Simulation summary

- bare RuAl(110), ordered monolayer of the thiol C12H26S (R-SH → RS* + ½ H2, R = dodecyl), 3.99 molecules per nm², 1 per cell: r2SCAN+rVV10 on rev-vdW-DF2 geometries (remark: this kind of calculation missed its lab check; r2SCAN+rVV10's magnetism here may be an artefact; such changes were mostly too negative) overlayer-induced change in work function ΔW -1.26 eV
- Ru(0001) surface with a (2×2) overlayer of O in hcp hollows at 0.25 ML coverage, gain peak (mostly the antisymmetric N-C stretch of CH3 bonded to N) in the infrared difference spectrum (after less before, reacting groups only, field normal to the surface, 20 cm-1 line width) of the step Hf(NMe2)4 → Hf(NMe2)3* + NMe2*, 1.0 nm² surface cell: r2SCAN+rVV10 (remark: such values missed their lab check in r2SCAN+rVV10; the product may have lower forms) harmonic wavenumber 1154 1/cm
- tetragonal strontium titanate, substitutional Ag impurity at the Ti site (Ag_Ti), charge -2, spin 1/2, about Ci symmetry, nucleus: Ti with 6 O at 1.80 to 2.02 Å, 3.89 Å from the atom with the most spin, mean of 2 alike: r2SCAN on HSE06 geometries (remark: hardly checked against measurements for such a metal; some of the distortion may be the host's own; in a test radical the isotropic part was over 25% off the all-electron value) isotropic part of the ⁴⁷Ti hyperfine tensor -4.55 MHz, dipolar hyperfine constant T for ⁴⁷Ti (A∥ = a_iso + 2T) -0.96 MHz
- a Ga dangling bond (backed by two As and one O) near the interface of Al2O3 on cation-terminated In0.5Ga0.5As(001), 0.5 Å into the In0.5Ga0.5As from interface 1, the upper cation-terminated (001) face of In0.5Ga0.5As against Al2O3, total charge 0, reaction: among the atoms of Ga• + NH3, a step that breaks N-H and forms Ga-H and Al-O: hybrid DFT (HSE06) (remark: one path at one site in one model; an end point may not be fully relaxed; the path dips below its end; the products have a lower arrangement; not checked against measurements) reaction energy, ΔE 1.47 eV
- wurtzite zinc oxide, defect pair of Li at an interstitial site and a substitutional Mg impurity at the Zn site (Liᵢ–Mg_Zn), charge +1, Cs symmetry, local vibrational mode: the 5th highest of 5, in a phonon gap: DFT (r2SCAN) (remark: its lab check passed, but had no case like this) harmonic wavenumber 298 1/cm, harmonic vibrational wavenumber after ⁷Li → ⁶Li substitution of the defect Li atom 299 1/cm, harmonic frequency with ²⁶Mg replacing ²⁴Mg at the defect's Mg site 294 1/cm, harmonic frequency ω with an O atom 1.92 Å away from the defect's Li labeled as ¹⁸O instead of ¹⁶O 295 1/cm
- polar orthorhombic (Pca21) Hf0.5Zr0.5O2 with Mg on 6.25% of the cation sites and compensating vacancies on 3.12% of the O sites, clamped to the polar phase's (001) plane at 0% biaxial strain, in its own lowest orientation, one quasi-random Hf15Zr15Mg2O62 cell: DFT (PBEsol) (remark: not checked against measurements) calculated band gap (counting any defect levels) 3.79 eV
- surface-hydroxylated anatase TiO₂(001) (4.7 OH_t/nm²), Ti atom (in F3Ti; bonded to 3 F, and to 2 O of the surface) of the adsorbed product of the step O-H* + TiF4 → O-TiF3* + HF, adsorbed at a surface density of 0.78 × 10¹⁴ per cm²: r2SCAN on r2SCAN+rVV10 geometries (remark: the real surface's full reconstruction is left out; the product may have lower forms) Bader charge on Ti in the ground state 2.39 e
- the reaction Ir(C2H4)2(Cp)* → Ir(cyclo[CCHCHCHCH])(C2H4)2* + H* on Ir(211) precovered with 7.7 NH per nm², 1.82 nm² cell: harmonic transition-state theory on RPBE//rev-vdW-DF2 (remark: any barrier to entering the layer is left out; may be too fast, as any rise to the separated fragments isn't counted) base-10 logarithm of the reaction probability per incident gas molecule at 300 °C, if not blocked by the layer -30.8
- α-cristobalite SiO2(101) with 4.9 single silanols per nm², band of the bend of OH bonded to Si (the higher in wavenumber of 2 such; one mode per cell) at the reacting site after the step O-H* + HfCp2Cl2 → O-Hf(C5H5)2Cl* + HCl, 1.6 nm² cell: rev-vdW-DF2 (remark: such values missed their lab check in r2SCAN+rVV10; the product may have lower forms) harmonic wavenumber 1003 1/cm
- 2H-CdS (P6₃mc) with Ga substituting for 1.39% of the Cd, 2.8×10²⁰ cm⁻³, neutral dopants in a periodic supercell, lattice constants fixed at the undoped r2SCAN+rVV10 values, without SOC: LAK on r2SCAN geometries (remark: not checked against measurements) ΔEV on doping (host-core aligned) -0.024 eV, retained spectral weight at the valence band maximum (VBM) 98 %, projection of the VBM state onto Ga 0.0 %, CBM energy of the doped crystal relative to the pristine CBM, after alignment at the host cores -0.055 eV, unfolded spectral weight of the conduction band minimum 97 %, proportion of the CBM wavefunction residing on Ga 2.0 %
- zircon-type hafnium silicate, substitutional Zn impurity at the Hf site (Zn_Hf), overall spin moment 2 μB when the defect charge is +2, 1 μB when it is +1: HISS (remark: the same atoms are lower as another defect; such values missed their lab check) Eem for electron capture at q = +2 (vertical, if radiative) 5.93 eV, E_abs for hole photoemission to the valence band from q = +2 (vertical) 2.28 eV
- antimony telluride, PKA on the Te sublattice, tetradymite structure, PKA bonded to 3 Sb, 140-atom supercell at 0 K, r2SCAN+rVV10 lattice, recoil about 3° off a bond axis, pointing toward that neighbour, 3° from the nearest bond direction, 53° from the c axis, impact parameter 0.2 Å with the Sb atom 3.0 Å ahead, single trajectory at 35.7 eV recoil energy: r2SCAN molecular dynamics excess potential energy over the defect-free crystal at t = 77.41 fs 14.59 eV, excess potential energy over the defect-free crystal at t = 116.74 fs 8.15 eV, excess potential energy over the defect-free crystal at t = 174.71 fs 13.11 eV, excess potential energy over the defect-free crystal at t = 260.64 fs 16.68 eV, excess potential energy over the defect-free crystal at t = 394.69 fs 15.37 eV, excess potential energy over the defect-free crystal at t = 589.69 fs 13.90 eV